{"formula": "Ti3MoRuCo", "sg": "P4mm, tetragonal", "case": "+1% (001) biaxial strain", "xc": "RPBE", "calculated E_gap [eV]": 0.00}